DFT results

Cu2OCl2 in Fddd, N substituting for O, 1 in 6 by DFT (r2SCAN) => lattice constant a 7.753 Å, lattice constant b 9.457 Å, lattice constant c 9.728 Å, mean distance from the doped site to its 4 nearest neighbours 1.929 Å, change in volume per atom 0.325 %
Heusler TaCo2Al, Fe on the Al site (Fe_Al), 1 out of 8 by DFT (r2SCAN) => lattice constant a 5.924 Å, mean distance from the doped site to its 8 nearest neighbours 2.532 Å, change in volume per atom 0.153 %
Mg2Zn6S7Se in Pm by DFT (r2SCAN) => lattice constant a 6.733 Å, lattice constant b 3.874 Å, lattice constant c 12.71 Å
MgScGa6 in #123, Pb on the Ga site (Pb_Ga) (site 1 of 2), 1 out of 24 by DFT (r2SCAN) => lattice constant a 5.908 Å, lattice constant c 4.078 Å, mean distance from the doped site to its 12 nearest neighbours 3.047 Å, change in volume per atom 3.021 %
InVO4-V, P on the O site (P_O) (2-fold site), x_P = 6.25% by DFT (r2SCAN) => lattice constant a 4.841 Å, lattice constant b 6.070 Å, lattice constant c 5.005 Å, mean distance from the doped site to its nearest neighbour 1.654 Å, change in volume per atom 10.12 %
HfVGa in I4/mmm by DFT (r2SCAN) => lattice constant a 3.695 Å, lattice constant c 14.66 Å
NbTi5C6 in P2/m by DFT (r2SCAN) => lattice constant a 5.333 Å, lattice constant b 3.083 Å, lattice constant c 7.539 Å
β-W-type Nb3In by DFT (r2SCAN) => lattice constant a 5.306 Å [experimental value: a = 5.303 Å (A15, high-pressure synthesised)]
CaZn11 in #141, Mg on the Zn site (Mg_Zn) (site 1 of 3), 1 out of 22 by DFT (r2SCAN) => lattice constant a 10.57 Å, lattice constant c 6.758 Å, mean distance from the doped site to its 12 nearest neighbours 2.854 Å, change in volume per atom 1.521 %
NbSi4C5 in #156, Ta on the Nb site (Ta_Nb), 1 out of 7 by DFT (r2SCAN) => lattice constant a 3.126 Å, lattice constant c 13.14 Å, mean distance from the doped site to its 4 nearest neighbours 2.065 Å, change in volume per atom 0.003 %
HfTi2B4 in #71 by DFT (r2SCAN) => lattice constant a 3.089 Å, lattice constant b 3.360 Å, lattice constant c 13.92 Å
HfZrSn2S8 in #12, As on the S site (As_S) (next to 1 Hf, 1 Sn and 1 Zr), 1 out of 32 by DFT (r2SCAN) => lattice constant a 12.92 Å, lattice constant b 7.313 Å, lattice constant c 7.424 Å, mean distance from the doped site to its 3 nearest neighbours 2.751 Å, change in volume per atom 1.042 %
Mn2Ge in P63/mmc, Ga substituting for Mn (11-fold site), 1 in 24 by DFT (r2SCAN) => lattice constant a 4.260 Å, lattice constant c 5.323 Å, mean distance from the doped site to its 11 nearest neighbours 2.692 Å, change in volume per atom 1.317 %
BaMgH4 in Cmcm by hybrid DFT (HSE06) => lattice constant a 4.164 Å, lattice constant b 13.66 Å, lattice constant c 5.671 Å, density 3.410 g/cm³, mean distance to the nearest neighbour 2.048 Å, shortest distance between two atoms 1.873 Å
cinnabar HgTe by hybrid DFT (HSE06) => lattice constant a 4.741 Å, lattice constant c 10.37 Å
CrGaSe3 in #9 by r²SCAN+rVV10 => lattice constant a 3.771 Å, lattice constant b 19.27 Å, lattice constant c 6.154 Å
Ge2SSe in Pmc21 by rev-vdW-DF2 => lattice constant a 3.786 Å, lattice constant b 4.352 Å, lattice constant c 10.78 Å, density 4.794 g/cm³, mean distance to the nearest neighbour 2.487 Å, mean spacing of the layers 5.388 Å
ordered WS1.5Se0.5 in #44 by r²SCAN+D3(BJ) => lattice constant a 3.198 Å, lattice constant b 25.23 Å, lattice constant c 5.538 Å
YRhZn4 in #216, Sc on the Y site (Sc_Y), 1 out of 4 by DFT (r2SCAN) => lattice constant a 7.139 Å, mean distance from the doped site to its 16 nearest neighbours 2.953 Å, change in volume per atom -1.731 %
OsTlOCl4, P substituting for O in a sheet, 1 in 4 by DFT (r2SCAN) => lattice constant a 3.894 Å, lattice constant b 7.284 Å, height between the outermost atoms 3.292 Å, mean distance from the doped site to its 2 nearest neighbours 2.099 Å, change in area per atom 4.843 %
Hf2PdSi2 in #127, Zr on the Hf site (Zr_Hf), 1 out of 12 by DFT (r2SCAN) => lattice constant a 6.406 Å, lattice constant c 4.002 Å, mean distance from the doped site to its 15 nearest neighbours 3.042 Å, change in volume per atom 0.296 %
In5Al2Sb7 in #1 by DFT (r2SCAN) => lattice constant a 7.889 Å, lattice constant b 7.878 Å, lattice constant c 16.40 Å
Sm2O2S in #164 by DFT (PBEsol) => lattice constant a 3.844 Å, lattice constant c 6.610 Å, density 7.160 g/cm³, mean distance to the nearest neighbour 2.417 Å, shortest distance between two atoms 2.299 Å [experimental value: a = 3.893, c = 6.717 Å (La2O3 type), density 6.87 g/cm³ (X-ray)]
VPt3, (001) thin film, ~9 Å thick ({0001} of the parent hexagonal lattice) by DFT (PBEsol) => lattice constant a 4.762 Å, lattice constant b 5.436 Å, mean distance to the nearest neighbour 2.613 Å, height between the outermost atoms 6.714 Å